According to MACE-MPA-0 (machine-learned potential), the zirconium titanium niobium nitride Zr3Ti2NbN6 (P3m1, No. 156) has an elastic modulus C44 of 148.5 GPa, a polycrystalline Poisson's ratio ν (Hill average) of 0.301, a polycrystalline P-wave velocity of 7.903 km/s, an isotropic aggregate VS of 4.216 km/s and an elastic Debye temperature θD of 628.0 K.

According to PET-MAD-S 1.6 (machine-learned potential), Rb4CdP2 (R-3m) has an elastic modulus C44 of 4.65 GPa, a polycrystalline Poisson's ratio ν (Hill average) of 0.327, a polycrystalline P-wave velocity of 2.788 km/s, an isotropic aggregate VS of 1.413 km/s and an elastic Debye temperature θD of 137.3 K.

According to PET-OMAD-S (machine-learned potential), the Zr-Pt-Pd-Zn compound Zr3Pt2PdZn3 (P-62m, No. 189) has an elastic modulus C44 of 74.66 GPa, a polycrystalline Poisson's ratio ν (Hill average) of 0.328, a polycrystalline P-wave velocity of 4.547 km/s, an isotropic aggregate VS of 2.299 km/s and an elastic Debye temperature θD of 299.0 K.

At the LDA level, the cadmium gallium lead arsenide CdGa2PbAs4 (I-42m, No. 121) shows an elastic modulus C44 of 41.68 GPa, a polycrystalline Poisson's ratio ν (Hill average) of 0.283, a polycrystalline P-wave velocity of 4.090 km/s, an isotropic aggregate VS of 2.250 km/s and an elastic Debye temperature θD of 255.0 K.

At the r2SCAN level, the Mg-Ga compound MgGa3 (Pm-3m, No. 221) shows an elastic modulus C44 of 13.04 GPa, a polycrystalline Poisson's ratio ν (Hill average) of 0.391, a polycrystalline P-wave velocity of 3.791 km/s, an isotropic aggregate VS of 1.607 km/s and an elastic Debye temperature θD of 207.7 K.

At the PET-OMAD-S (machine-learned potential) level, MoGeSi (I4mm, No. 107) shows an elastic modulus C44 of 142.5 GPa, a polycrystalline Poisson's ratio ν (Hill average) of 0.196, a polycrystalline P-wave velocity of 6.952 km/s, an isotropic aggregate VS of 4.276 km/s and an elastic Debye temperature θD of 582.4 K.

According to PET-OMAD-S (machine-learned potential), MgZnSi2P4 (I-4) has an elastic modulus C44 of 52.66 GPa, a polycrystalline Poisson's ratio ν (Hill average) of 0.292, a polycrystalline P-wave velocity of 6.886 km/s, an isotropic aggregate VS of 3.733 km/s and an elastic Debye temperature θD of 458.8 K.

At the PET-MAD-S 1.6 (machine-learned potential) level, SnHg2SiAs4 (I-4, No. 82) shows an elastic modulus C44 of 38.57 GPa, a polycrystalline Poisson's ratio ν (Hill average) of 0.299, a polycrystalline P-wave velocity of 3.818 km/s, an isotropic aggregate VS of 2.046 km/s and an elastic Debye temperature θD of 228.8 K.

At the PBEsol level, the Hf-Os-Ir-Al compound HfOsIrAl (F-43m, No. 216) shows an elastic modulus C44 of 134.4 GPa, a polycrystalline Poisson's ratio ν (Hill average) of 0.274, a polycrystalline P-wave velocity of 5.139 km/s, an isotropic aggregate VS of 2.869 km/s and an elastic Debye temperature θD of 384.1 K.

At the PBEsol level, KBrF2 (P63/mmc, No. 194) shows an elastic modulus C44 of -1.41 GPa.

According to MEAM (force field), MnFe2Ni (R-3m) has an elastic modulus C44 of 37.57 GPa, a polycrystalline Poisson's ratio ν (Hill average) of 0.359, a polycrystalline P-wave velocity of 5.434 km/s, an isotropic aggregate VS of 2.546 km/s and an elastic Debye temperature θD of 375.0 K.

At the MACE-MPA-0 (machine-learned potential) level, Ni2GeS4 (I-42m, No. 121) shows an elastic modulus C44 of 21.81 GPa, a polycrystalline Poisson's ratio ν (Hill average) of 0.321, a polycrystalline P-wave velocity of 4.042 km/s, an isotropic aggregate VS of 2.077 km/s and an elastic Debye temperature θD of 258.0 K.

According to PBEsol, Hg6SSe4Te (P3m1, No. 156) has an elastic modulus C44 of 11.67 GPa, a polycrystalline Poisson's ratio ν (Hill average) of 0.374, a polycrystalline P-wave velocity of 2.926 km/s, an isotropic aggregate VS of 1.312 km/s and an elastic Debye temperature θD of 143.1 K.

According to SevenNet-l3i5 (machine-learned potential), the lutetium yttrium gallium nitride Lu2Y2GaN5 (R-3m, No. 166) has an elastic modulus C44 of 91.57 GPa, a polycrystalline Poisson's ratio ν (Hill average) of 0.295, a polycrystalline P-wave velocity of 5.958 km/s, an isotropic aggregate VS of 3.212 km/s and an elastic Debye temperature θD of 451.2 K.

At the MACE-MPA-0 (machine-learned potential) level, the tantalum zinc gallium germanide TaZnGaGe (I-4m2, No. 119) shows an elastic modulus C44 of 55.46 GPa, a polycrystalline Poisson's ratio ν (Hill average) of 0.267, a polycrystalline P-wave velocity of 4.543 km/s, an isotropic aggregate VS of 2.563 km/s and an elastic Debye temperature θD of 340.7 K.

At the PET-OMat-S (machine-learned potential) level, the Hf-Nb-Zn compound Hf2Nb2Zn (I4/mmm, No. 139) shows an elastic modulus C44 of 40.44 GPa, a polycrystalline Poisson's ratio ν (Hill average) of 0.346, a polycrystalline P-wave velocity of 4.106 km/s, an isotropic aggregate VS of 1.990 km/s and an elastic Debye temperature θD of 249.3 K.